Calculated properties

a free-standing (111) film of 6 cation layers cut from monoclinic (P21/c) ZrO2, bare, doped with 1 Ti for Zr per 49 Å² cell, dopants in the outermost cation layer
functional: LDA on r2SCAN+rVV10 geometries
remark: the same calculation in r2SCAN+rVV10 missed its lab check
energy change on moving Ti from the slab centre to this site (negative if favourable): -0.318 eV per Ti